First-principles data

1. Ta2NbReSe8 [Pmm2, #25]: r2SCAN+rVV10 density 8.107 g/cm³, mean distance to the nearest neighbour 2.558 Å, lattice constant a 3.395 Å, lattice constant b 13.02 Å, lattice constant c 5.897 Å, mean distance from the Re site to its 6 nearest neighbours 2.537 Å
2. Au5NiSb [P4/mmm]: r2SCAN density 14.78 g/cm³, mean distance to the nearest neighbour 2.825 Å, lattice constant a 4.030 Å, lattice constant c 8.061 Å, mean distance from the Sb site to its 8 nearest neighbours 2.886 Å
3. CaSbO3 [C2/m, #12]: HSE06 density 5.159 g/cm³, mean distance to the nearest neighbour 2.088 Å, lattice constant a 9.855 Å, lattice constant b 5.786 Å, lattice constant c 5.720 Å, β of the conventional cell 124.1 °
4. Ti2CrIr2NiAl2 [P-4m2]: PBEsol density 9.965 g/cm³, mean distance to the nearest neighbour 2.580 Å, lattice constant a 4.234 Å, lattice constant c 5.994 Å, mean distance from the Al site to its 8 nearest neighbours 2.594 Å
5. Be6CdHgTe8 [F-43m, #216]: HSE06 density 5.682 g/cm³, mean distance to the nearest neighbour 2.517 Å, lattice constant a 11.75 Å, mean distance from the Te site to its first shell of neighbours 2.522 Å
6. Ru6Ag6CuNi3 [Fmm2]: r2SCAN density 10.89 g/cm³, mean distance to the nearest neighbour 2.606 Å, lattice constant a 8.596 Å, lattice constant b 10.58 Å, lattice constant c 10.02 Å, mean distance from the Ag site to its 12 nearest neighbours 2.741 Å
7. Sr3Ag4Si2 [C2/m, #12]: r2SCAN density 5.365 g/cm³, mean distance to the nearest neighbour 2.769 Å, lattice constant a 11.69 Å, lattice constant b 4.528 Å, lattice constant c 8.955 Å, β of the conventional cell 101.3 °
8. La2MnPd3P4 [P-4m2, #115]: PBEsol (remark: not the ground state) density 7.456 g/cm³, mean distance to the nearest neighbour 2.566 Å, lattice constant a 4.254 Å, lattice constant c 9.551 Å, mean distance from the Pd site to its first shell of neighbours 2.420 Å
9. CS2 [Pa-3, #205]: r2SCAN+rVV10 density 1.621 g/cm³, mean distance to the nearest neighbour 1.552 Å, lattice constant a 6.782 Å, mean distance from the S site to its first shell of neighbours 1.552 Å [expt.: CS2 (phase not stated): density 1.5539 g/cm³ (157.5 K)]
10. Ge2TiCl7F [Cm, #8]: r2SCAN+rVV10 density 2.867 g/cm³, mean distance to the nearest neighbour 2.242 Å, lattice constant a 11.14 Å, lattice constant b 8.561 Å, lattice constant c 5.951 Å, β of the conventional cell 110.0 °
11. CsNa2TaTeSe3 [Cm, #8]: HSE06 density 4.267 g/cm³, mean distance to the nearest neighbour 2.714 Å, lattice constant a 9.460 Å, lattice constant b 10.54 Å, lattice constant c 7.218 Å, β of the conventional cell 128.4 °
12. SnC [P3m1, #156]: r2SCAN density 6.478 g/cm³, mean distance to the nearest neighbour 2.058 Å, lattice constant a 3.151 Å, lattice constant c 11.69 Å, mean distance from the Sn site to its first shell of neighbours 2.141 Å
13. RuAg2O5 [I4mm, #107]: r2SCAN+D3(BJ) density 5.639 g/cm³, mean distance to the nearest neighbour 1.892 Å, lattice constant a 6.006 Å, lattice constant c 6.480 Å, mean distance from the Ag site to its 4 nearest neighbours 2.158 Å
14. NbHgI4 [C2/m, #12]: r2SCAN+D3(BJ) density 5.906 g/cm³, mean distance to the nearest neighbour 2.874 Å, lattice constant a 14.73 Å, lattice constant b 3.853 Å, lattice constant c 8.878 Å, β of the conventional cell 116.6 °
15. Cu4FeAl5 [P4/mmm, #123]: PBEsol density 5.876 g/cm³, mean distance to the nearest neighbour 2.518 Å, lattice constant a 2.942 Å, lattice constant c 14.53 Å, mean distance from the Cu site to its 12 nearest neighbours 2.680 Å
16. DyCu2Pb [Fm-3m, #225]: PBEsol density 11.26 g/cm³, mean distance to the nearest neighbour 2.876 Å, lattice constant a 6.642 Å, mean distance from the Cu site to its 8 nearest neighbours 2.876 Å